Computed values

[DFT (PBEsol)] (100)-oriented Fe₅Ir₄ surface in I4/mmm, d_slab = 7.8 Å: theoretical energy band gap = 0.0 eV
[DFT (PBEsol)] HfFePtAl in F4̄3m, point defect Zn(Al), on 1 of 8 sublattice sites: substitution energy E_sub = 0.8 eV
[r2SCAN+rVV10] molybdenum ditelluride (MoTe₂) in P6̄m2 (remark: doubtful): reciprocal of the direction-averaged inverse hole effective mass = 1.849 m_0
[DFT (r2SCAN)] IrCoCu2Al6 in P3m1, Mn substituting for Ir, 1 in 4: lattice parameter a = 4.080 Å, length of lattice vector c = 10.04 Å, mean distance between the dopant and its 11 nearest neighbours = 2.553 Å, change in average atomic volume = -0.727 %
[DFT (LDA)] CuAu-type copper indium sulfide: R(589 nm) = 26.54 %, refractive index at 589 nm = 2.833, k (589 nm) = 0.856, refractive index at 193 nm = 1.894, k (193 nm) = 1.735; vs observed: CuInS2 (chalcopyrite, I-42d): refractive index 2.6
[DFT (PBEsol)] Co2NiAl in I-4m2, (100) surface, 5.4 Å film: magnetization M = 0.7 μB/atom
[r2SCAN-L] La₄PdAg₃ in P4/mmm: DOS within ~0.4 eV of EF = 1.030 states/eV per atom
[hybrid DFT (HSE06)] HgMg₂S₂Te in P3m1: reciprocal of the direction-averaged inverse hole effective mass = 0.274 m_0
[DFT (r2SCAN)] (110)-oriented TiMo₃ surface in Fm3̄m, d_slab = 11.0 Å (remark: doubtful): DOS within ~0.2 eV of EF = 0.848 states/eV per atom
[DFT (r2SCAN)] Ti6SnSb2, (10-10) film, about 12 Å thick (on the ordered crystal's own axes), with Zr for the outermost Ti (remark: doubtful: the cells may be in different spin or electronic states, so their differences needn't come from the stated change): magnetization M = 0.2 μB/atom
[DFT (r2SCAN)] (110)-oriented LaTa₂Ru₃ surface in P4/mmm, d_slab = 4.4 Å: average nearest-neighbor distance = 2.614 Å, film thickness measured between the outermost atomic centers = 2.893 Å, shortest interatomic contact = 2.451 Å
[hybrid DFT (HSE06)] (100)-oriented Ti₄MoN₄ surface in I4/m, d_slab = 9.9 Å: vacuum work function = 2.8 eV
[DFT (r2SCAN)] Ca₃SnSe₄, slab model of the (110) surface, slab thickness ca. 12 Å, Miller indices {100} in the underlying cubic lattice, Cd substitution at the outermost Ca positions: CBM depth below vacuum = 5.0 eV
[r2SCAN+SOC] Au₂Cu₄Sn₃Bi₃ in P3m1, point defect Pt(Au) (next to 6 Bi and 2 Cu), on 1 of 6 sublattice sites (remark: doubtful: it includes the strain energy of another functional's geometry): substitution energy E_sub = -0.6 eV
[hybrid DFT (HSE06)] MgCuP in P-62m, (10-10) surface, 10.9 Å film (remark: doubtful): theoretical energy band gap = 0.3 eV
[MACE-MPA-0 (machine-learned potential)] ordered BeZn₀.₅Cd₀.₅S₀.₅Te₁.₅ in C2: shear sound speed (polycrystalline) = 2.124 km/s, Debye temperature (elastic) = 241.2 K
[DFT (r2SCAN)] NaLiPbGeCl₆ in R3: average volume per atom = 27 Å3/atom
[r2SCAN+rVV10] HgGaTeI in P3m1, sheet, 3 layers (remark: doubtful): ionization potential (IP) = 4.3 eV
[WC] Mg₂NiO₄ in Imma, point defect Pd(Ni), on 1 of 8 sublattice sites (remark: doubtful: it includes the strain energy of another functional's geometry): substitution energy E_sub = 0.6 eV
[hybrid DFT (HSE06)] (112̄0)-oriented Mg₂BiN surface in R3̄m, d_slab = 4.9 Å: vacuum work function = 4.0 eV
[GW (G0W0 from r2SCAN)] Ag₆Mo₂O₇F₃Cl in P3m1: theoretical largest gap near EF = 2.891 eV, theoretical electronic gap between occupied and empty levels = 2.891 eV
[HSE12] Sr₂SbBr in I4₁/amd: theoretical smallest direct gap = 1.880 eV, reciprocal of the direction-averaged inverse hole effective mass = 0.477 m_0
[TM] Al₄N₂PAs in Cm: DOS within ~0.4 eV of EF = 0.100 states/eV per atom
[DFT (r2SCAN)] (100)-oriented Ag₃Al surface in C2/m, d_slab = 8.0 Å: vacuum work function = 4.3 eV